Crystal	Space group	Method	Result
PdSCl$_4$	C2/c	r²SCAN+rVV10 shifted to the HSE06 gap	computed energy difference ΔE (absorption onset minus band gap) 0.06 eV; direct absorption edge (α = 10 μm⁻¹) 4.65 eV; α$_{dir}$(589 nm) 6.2 per μm; ideal solar cell efficiency η (thickness L = 0.5 μm, direct absorption) 25.7 %
Cs$_2$AlHF$_4$	P4/mmm	r²SCAN	CBM effective mass 0.87 mₑ
Sc$_2$NbRu$_5$B$_2$	P4/mbm	r²SCAN	bare plasma frequency ω$_{pl}$ 3.85 eV; root-mean-square Fermi velocity 3.62 ×10⁵ m/s; ρ$_0$ × λ 13.5 ×10⁻¹⁶ Ω m²; smallest principal plasma frequency 2.84 eV; ħω_p (max) 5.33 eV; product of resistivity and electron mean free path along the most favourable axis 7.60 ×10⁻¹⁶ Ω m²
CaPd$_2$P	Cmcm	r²SCAN	bare plasma frequency ω$_{pl}$ 3.97 eV; root-mean-square Fermi velocity 5.38 ×10⁵ m/s; ρ$_0$ × λ 17.6 ×10⁻¹⁶ Ω m²; smallest principal plasma frequency 3.41 eV; ħω_p (max) 4.45 eV; product of resistivity and electron mean free path along the most favourable axis 15.4 ×10⁻¹⁶ Ω m²
La$_2$PdCu	P2$_1$/m	r²SCAN	average volume per atom 25.5 A^3/atom
Sr$_2$YNpS$_6$	P2$_1$/c	r²SCAN+rVV10	computed band gap E$_g$ 0.75 eV
FrMnMo$_2$O$_8$	C2/m	HSE06	computed band gap E$_g$ 3.16 eV
Zr$_3$AgC	Cmcm	r²SCAN	bulk modulus K 130 GPa